S on O's site next to S on O's site in monoclinic HfO2 (space group P21/c) (charge -1, spin 1/2, on the O site with 3 Hf at a mean 2.08 Å and the O site with 3 Hf at a mean 2.08 Å, about C1 symmetry, nucleus: O with 3 Hf at 2.00 to 2.13 Å, 3.28 Å from the atom with the most spin) was studied in DFT-HSE06, where its principal ¹⁷O hyperfine value (smallest in size) equals -7.07 MHz, its principal ¹⁷O hyperfine value (middle in size) equals -7.20 MHz, its principal ¹⁷O hyperfine value (largest in size) equals -21.5 MHz and its core-polarization part of the isotropic ¹⁷O hyperfine coupling equals 3.22 MHz.